Calculated properties

Task: estimate the HSE06 result for a C_B center in cubic BN in F-43m (charge 0, spin 1/2, about C3v symmetry, nucleus: B with 4 N at 1.55 to 1.56 Å, 2.35 Å from the atom with the most spin, mean of 3 alike) (remark: this charge is never the stable one).
Answer: C_Q(¹¹B) 0.23 MHz, EFG asymmetry (V_xx − V_yy)/V_zz 0.57, spin density integrated over the atom's Voronoi cell 0.020 electrons, N_s↑ − N_s↓ in the atom's PAW sphere 0.003 electrons and atomic p spin population ρ_p (PAW sphere) 0.006 electrons